Calculated properties

Compound	Symmetry	Case	Functional	Remark	Highest-frequency Γ mode without LO–TO splitting [cm-1]
Ba2LaRuO6	R-3	-1.5% biaxial strain in the (0001) plane	HSE06 hybrid DFT	not the ground state; without LO-TO splitting	776
Ge2La2ScZr	Immm	-	HSE06 hybrid DFT	without LO-TO splitting	241